Simulation summary

| formula | functional | remark | static relative permittivity of the film normal to the interface |
|---|---|---|---|
| rock-salt NbN(100) with a BaZrO₃(100) overlayer | r²SCAN+rVV10 | it rests on a soft mode; this method missed its lab check | 48.9 |
| RuAl(110) with a zinc-blende BN(110) overlayer | r²SCAN+rVV10 | this method missed its lab check | 7.13 |
| P4/nmm LaOCl(001) on Im-3m Fe(100) | r²SCAN+rVV10 | this method missed its lab check | 10.5 |
| P21/c La2SiO5(010) on P42/mnm IrO2(110) | r²SCAN+rVV10 | this method missed its lab check | 14.7 |
| Ir(100) with a LaOBr(001) overlayer | r²SCAN+rVV10 | this method missed its lab check | 11.1 |
| Fm-3m ZrO2(111), distorted by relaxation, on P-6m2 WN(0001) | r²SCAN+rVV10 | it rests on a soft mode; this method missed its lab check | 36.0 |
| Mo(110) with a MgF₂(100) overlayer | r²SCAN+rVV10 | this method missed its lab check | 5.36 |
| Fm-3m BaF2(110) on Im-3m Fe(110) | r²SCAN+rVV10 | this method missed its lab check | 7.42 |
| CoSi₂(110) with a HfSiO₄(101) overlayer | r²SCAN+rVV10 | this method missed its lab check | 11.6 |
| Cmc21 Si2N2O(110) on Pnma NiSi(001) | r²SCAN+rVV10 | this method missed its lab check | 5.93 |
| Pnma CaZrO3(010) on P-6m2 WN(10-12) | r²SCAN+rVV10 | it rests on a soft mode; this method missed its lab check | 47.0 |
| Pt(110) with an YScO₃(100) overlayer | r²SCAN+rVV10 | this method missed its lab check | 20.2 |
| Ag(110) with a LaYO₃(100) overlayer | r²SCAN+rVV10 | this method missed its lab check | 27.2 |
| Fm-3m BaF2(111) on Fm-3m HfN(100) | r²SCAN+rVV10 | this method missed its lab check | 7.42 |
| R-3c AlF3(01-12) on Im-3m Ta(110) | r²SCAN+rVV10 | this method missed its lab check | 4.87 |
| Mo(100) with a t-ZrO₂(001) overlayer | r²SCAN+rVV10 | this method missed its lab check | 17.5 |
| 1L-WSe₂ with a Zr₃GeO₈(101) overlayer | r²SCAN+rVV10 | this method missed its lab check | 26.2 |
| Pt(100) with a SrHfO₃(010) overlayer | r²SCAN+rVV10 | this method missed its lab check | 28.6 |
| Fd-3m C(111) on Fm-3m TiC(100) | r²SCAN+rVV10 | this method missed its lab check | 5.88 |
| P-3m1 La2O3(0001) on Fm-3m Au(100) | r²SCAN+rVV10 | this method missed its lab check | 25.3 |
| Aea2 Si2CN4(100) on Fm-3m Rh(111) | r²SCAN+rVV10 | this method missed its lab check | 5.12 |
| Fd-3m La2Hf2O7(110) on Fm-3m Ag(111) | r²SCAN+rVV10 | this method missed its lab check | 25.1 |
| P4/nmm LaOF(001) on P63/mmc Ti(10-10) | r²SCAN+rVV10 | this method missed its lab check | 10.7 |
| tetragonal MoO₂(001) with a SiO₂(001) [P4₁2₁2] overlayer | r²SCAN+rVV10 | this method missed its lab check | 3.86 |
| I-42m Zr3GeO8(001) on Fm-3m NbN(100) | r²SCAN+rVV10 | carriers leaked into the film; this method missed its lab check | 15.8 |
| P21 HfZrO4(001) on Fm-3m Ni(100) | r²SCAN+rVV10 | this method missed its lab check | 19.8 |
| Mo₂N(001) with a MgF₂(100) overlayer | r²SCAN+rVV10 | this method missed its lab check | 5.36 |
| cubic TaN(100) with a MgF₂(110) overlayer | r²SCAN+rVV10 | this method missed its lab check | 5.39 |
| epitaxial CaF2 on Si(111) | r²SCAN+rVV10 | not checked against measurements | 6.86 |
| TiN(100) with a ZrSiO₄(110) overlayer | r²SCAN+rVV10 | this method missed its lab check | 12.5 |
| 1L-MoS₂ with a Ta₂O₅(100) overlayer | r²SCAN+rVV10 | this method missed its lab check | 28.0 |
| P42/nmc ZrO2(001) on Fm-3m ZrN(100) | r²SCAN+rVV10 | carriers leaked into the film; this method missed its lab check | 18.6 |